PET-OMat-S (machine-learned potential) run on scandium indium aluminum nitride (Sc3In2Al3N8) (P2/m, #10), Sn substituting for Al (site 1 of 2), substituted fraction x = 1/6 finished: substitution energy = 3.74 eV
r2SCAN+rVV10 run on intermetallic MgLaAg2 (P63/mmc, #194), Au substituting for Ag, substituted fraction x = 1/16 (remark: doubtful: it includes the strain energy of another functional's geometry) finished: substitution energy = -1.10 eV
DFT (r2SCAN) run on rock-salt CaO (Fm-3m, #225), Bi substituting for Ca, substituted fraction x = 1/16 finished: substitution energy = 7.07 eV
MACE-MPA-0 (machine-learned potential) run on CuCNS (P63mc), O substituting for N, 1 in 8 finished: substitution energy = -1.14 eV
DFT-PBEsol run on Sn2GeSi9 (P1, #1), Al substituting for Sn (next to 2 Ge and 2 Si), substituted fraction x = 1/4 (remark: doubtful) finished: substitution energy = 0.03 eV
DFT (LDA) run on chalcopyrite CdSnAs2, Cu substituting for Cd, substituted fraction x = 1/8 (remark: doubtful: it includes the strain energy of another functional's geometry) finished: substitution energy = 0.85 eV
DFT-PBEsol run on Sc4Ru3In (P4/mmm), Mg substituting for Sc, 1 in 16 finished: substitution energy = 1.12 eV
hybrid DFT (HSE06) run on GeS2 (I-42d, #122), vanadium substituting for Ge, substituted fraction x = 1/16 finished: substitution energy = -1.33 eV
PET-OMat-S (machine-learned potential) run on B1 GaN, vanadium substituting for Ga, substituted fraction x = 1/16 finished: substitution energy = -0.80 eV
r2SCAN+SOC run on vanadium telluride (V2Te) (P4/nmm, #129), N substituting for Te, substituted fraction x = 1/8 (remark: doubtful: it includes the strain energy of another functional's geometry) finished: substitution energy = -1.63 eV
hybrid DFT (HSE06) run on BaNi2Al9 (P6/mmm), Zn substituting for Ni, 1 in 4 finished: substitution energy = 3.18 eV
SevenNet-0+D3(BJ) (machine-learned potential) run on Bi3InSe6 (Cm), Ti substituting for Bi (site 2 of 3), 1 in 9 finished: substitution energy = -1.92 eV
PET-OMat-S (machine-learned potential) run on scandium palladium silicide (Sc6PdSi2) (P31m, #157), As substituting for Si, substituted fraction x = 1/6 (remark: doubtful: the cells may differ in a second way, such as a distortion that only some of them made, so their differences needn't come from the stated change) finished: substitution energy = -1.07 eV
r2SCAN-L run on Co2GeSi (R3, #146), Sb substituting for Ge (site 2 of 2), substituted fraction x = 1/8 (remark: doubtful: it includes the strain energy of another functional's geometry) finished: substitution energy = 1.40 eV
DFT-PBEsol run on scandium gallium aluminum nitride (ScGa2Al3N6) (P3m1, #156), P substituting for N (site 4 of 6), substituted fraction x = 1/18 finished: substitution energy = 2.78 eV
hybrid DFT (HSE06) run on intermetallic Mg2TiPd9 (P4/mmm, #123), Sc substituting for Ti, substituted fraction x = 1/4 finished: substitution energy = -0.78 eV